DFT results

According to r2SCAN meta-GGA, H-decorated O vacancy near the interface of amorphous HfO<sub>2</sub> on amorphous In<sub>2</sub>O<sub>3</sub> (1.3 Å into the amorphous In2O3 from interface 1) (remark: one site in one model; one charge is only metastable; the glass itself may hold the carrier; the passivant doesn't stay bonded at the defect; its depth differs with its charge; the same calculation in HSE06 missed its lab check) has a transition level above valence band of amorphous In2O3 (+3/+1) of 2.03 eV.